Calculated properties

r²SCAN run on La3Au2 in P4/mbm finished: interband ε2 (3 eV) = 3.8, interband ε2 (5 eV) = 6.8